First-principles data

cubic NaTaO₃; r2SCAN (remark: doubtful); lowest zone-center optical phonon frequency (negative if imaginary): 43.98 cm⁻¹
HfTi₇Si₈ in Pm, -4.5% equibiaxial strain in (001), other strain components zero; PBEsol; calculated electronic band gap: 0.00 eV
HfCo₂Si in P4/mmm, [110] axis strained by +1%, remaining dimensions unchanged; PBEsol; average nearest-neighbour interatomic distance: 2.459 Å; distance from hafnium to the closest atom in its first coordination shell: 2.744 Å; d_max from Hf to its first coordination shell: 2.790 Å
CsRbFeO2 in P212121; r2SCAN; maximum local spin moment: 3.480 Bohr magnetons